First-principles data

Zr3N (space group #182) / HSE06 hybrid DFT / computed bandgap energy 0.00 eV
MgZnSn2As4 (space group #40) / WC / computed bandgap energy 0.00 eV
Sb2InSn (space group #123), -3% equibiaxial strain in (001) / r2SCAN meta-GGA / computed bandgap energy 0.00 eV
K4Au4SnPb (space group C2) / HSE06 hybrid DFT / computed bandgap energy 0.00 eV
Pb4HgS3Se2 (space group #139) / HSE06 hybrid DFT / computed bandgap energy 0.30 eV
Rb2SnH5F (space group #107), uniaxial strain ε = +1.5% along [100] / HSE06 hybrid DFT / computed bandgap energy 2.98 eV
La3AuN3 (space group #123), uniaxial strain ε = +2.25% along [100] / r2SCAN+SOC / computed bandgap energy 0.00 eV
SrNa2S2 (space group #164), keeping the SrAg2S2 lattice / r2SCAN50 / computed bandgap energy 6.95 eV
wurtz-stannite Cu2FeSiSe4 / TASK (remark: not the ground state) / computed bandgap energy 0.63 eV
Pb5Se4Te (space group Immm) / HSE06 hybrid DFT / computed bandgap energy 0.77 eV
Nb2GaC (space group R-3m) / r2SCAN-L / computed bandgap energy 0.00 eV
MgV2O4 (space group #141), external pressure of 10 GPa / N12 / computed bandgap energy 0.00 eV